Simulation summary

CoNi (space group R-3m) / PET-OMat-S (machine-learned potential) / formation energy 0.0 eV/atom